| Compound | Space group | Case | Theory | Remark | Result |
|---|---|---|---|---|---|
| MgCN2 | R-3m | +0.75% shear strain between [11-20] and [1-100] | r2SCAN | - | mean nearest-neighbor separation 1.466 Å; minimum first-shell coordination distance d_min of C 1.223 Å; distance from C to its farthest first-shell neighbor 1.223 Å |
| Y₂ScPt₆Pd₃ | C2/m | +1.5% isotropic strain within the (010) plane | PET-MAD-S 1.6 (machine-learned potential) | - | E(ε) − E(0) 5.428 meV atom⁻¹; average in-plane stress (tensile positive) 3.448 GPa |
| CuPt-ordered InAs₀.₅Sb₀.₅ | R3m | - | PBEsol | - | compression modulus 48 GPa |
| NbVMo₄ | Cmmm | - | optB88-vdW | - | N(E) within ~0.2 eV of E_F 0.552 states/eV per atom |
| Mn₃W₃Si₂ | R32 | - | HSE06 | - | calculated bandgap 0.00 eV |
| ordered Ba₀.₇₅Ca₀.₂₅Te | Cmmm | +1% isotropic strain within the (001) plane | HSE06 | - | calculated min. direct gap 2.297 eV |
| Ti₃AlC | Pm-3m | +2.25% axial strain in the [110] direction | HSEsol | - | N(E) within ~0.2 eV of E_F 0.435 states/eV per atom; E(ε) − E(0) 5.909 meV atom⁻¹; σ_uniaxial (tensile > 0) 5.928 GPa |
| SnGe3Si6 | R3m | -1.2% biaxial strain in the (0001) plane | r2SCAN | - | unit cell dimension a 3.926 Å; lattice parameter c 49.00 Å; ρ_calc 3.847 g/cm3; mean nearest-neighbor separation 2.389 Å; minimum first-shell coordination distance d_min of Si 2.341 Å; distance from Si to its farthest first-shell neighbor 2.493 Å |
| K4NiSb2S8 | P-1 | - | evGW@r2SCAN | - | calculated bandgap 3.64 eV |
| LuCuO₂ | P6₃/mmc | - | LDA | without LO-TO splitting | maximum zone-center phonon frequency (no LO-TO splitting) 770 cm⁻¹ |
| AuSnSb | Pmn2₁ | - | r2SCAN | - | formation energy -0.10 eV/atom |
| CaYZn2Ga4 | Amm2 | - | HISS | - | N(E) within ~0.2 eV of E_F 0.267 states/eV per atom |